First-principles data

- hydroxylated α-cristobalite SiO2(101) (single silanols, 4.9 OH/nm²), C atom (in C4H12NO3Si; bonded to 3 H and O) of the adsorbed product of the step O-SiMe2(NMe2)* + O3 → O-SiMe(NMe2)(OOOMe)* (earlier: SiMe2(NMe2)2 binds at O-H and loses NMe2 as HNMe2), coverage 0.61 × 10¹⁴ cm⁻²: r²SCAN ΔSCF on r²SCAN+rVV10 geometries (remark: not checked against measurements; the product may have lower forms) core-level C 1s binding-energy shift (relative to C bonded to 3 H and Si in gaseous SiMe2(NMe2)2) 2.01 eV, initial-state part of the C 1s shift (relative to C bonded to 3 H and Si in gaseous SiMe2(NMe2)2) 2.32 eV, final-state (screening) part of the C 1s shift (relative to C bonded to 3 H and Si in gaseous SiMe2(NMe2)2) -0.31 eV
- monoclinic HfO2(-111) fluorinated to 18.3 F atoms/nm², C atom (bonded to 3 H and N; C-N 1.46 Å; one of 2 alike) of intact adsorbed Hf(NEtMe)4, coverage 0.76 × 10¹⁴ cm⁻²: PBEsol ΔSCF on r²SCAN+rVV10 geometries (remark: not checked against measurements; the surface is metastable, as it has a lower form; a bond of the surface opens) core-level C 1s binding-energy shift (relative to C bonded to 3 H and N in gaseous Hf(NEtMe)4, a mean over 4 such atoms) 0.33 eV
- surface-hydroxylated (0001) α-Al2O3 (areal density of bridging OH = 15.3 nm⁻²), C atom (bonded to 3 H and C; one of 3 alike) of intact adsorbed Ta(NtBu)(NMe2)3, coverage 0.73 × 10¹⁴ cm⁻²: PBEsol ΔSCF on r²SCAN+rVV10 geometries (remark: not checked against measurements) core-level C 1s binding-energy shift (relative to C bonded to 3 H and C in gaseous Ta(NtBu)(NMe2)3) -0.96 eV